Computed values

| Compound | Symmetry | Functional | Result |
|---|---|---|---|
| Tl3Pm2TbTe6 | C2/m | r²SCAN+rVV10 | ΔHf -1.25 eV/atom |
| Zn2Ga6Sn | C2/m | DFT (r2SCAN) | unscreened intraband plasma energy 7.62 eV; minimum Drude plasma frequency over polarization directions 7.37 eV; lowest bulk plasmon energy 13.73 eV; quasi-static Q_LSPR (−ε1/ε2) at 633 nm 1.2; solar absorptance of an opaque sample 16 %; fraction of daylight transmitted by a 10-nm-thick film 10 % |
| YMg₆Cu₆ | Immm, No. 71 | DFT (r2SCAN) | width of the hyperbolic region 0.00 eV; average imaginary part of the interband relative permittivity (800–2500 nm) 53 |
| ThP (thorium monophosphide) | Fm-3m, No. 225 | DFT (r2SCAN) | 400–700 nm absorption cross section per volume of a sphere in water in the small-particle limit 12 μm²/μm³; 700–1350 nm absorption cross section per volume of a sphere in water in the small-particle limit 21 μm²/μm³ |